First-principles data

Formula  Space group  System  Theory  Remark  Substitution energy E_sub [eV]
tetragonal CuNpPO  No. 129  Y-on-Np substitution (Y_Np), 1 of 8 replaced  PET-OMat-S (machine-learned potential)  -  -1.16
plattnerite (lead dioxide)  -  Mg-on-Pb substitution (Mg_Pb), 1 of 8 replaced  HSE06 hybrid DFT  doubtful: it includes the strain energy of another functional's geometry  0.63
rhombohedral SnIn2CdO6  No. 146  Pb-on-In substitution (Pb_In) (site 1 of 2), 1 of 6 replaced  DFT-LDA  doubtful: it includes the strain energy of another functional's geometry  2.24
Ba5Ga5Sn  P-6m2  Pb substituting for Sn, 1 in 4  optPBE-vdW  -  0.22
rhombohedral La8Ge3Se5  No. 166  P-on-Se substitution (P_Se) (site 1 of 3), 1 of 10 replaced  DFT (PBEsol)  -  1.03
hexagonal Zn2Pd3Hf3  No. 193  In-on-Zn substitution (In_Zn), 1 of 8 replaced  PET-OMat-S (machine-learned potential)  -  0.13
stannite HgCu2SiTe4  -  Pt-on-Si substitution (Pt_Si), 1 of 5 replaced  r2SCAN meta-GGA  -  0.46
trigonal Zn4Hg2SeTe5  No. 156  Au-on-Zn substitution (Au_Zn) (site 1 of 4), 1 of 12 replaced  DFT-LDA  doubtful: it includes the strain energy of another functional's geometry  1.15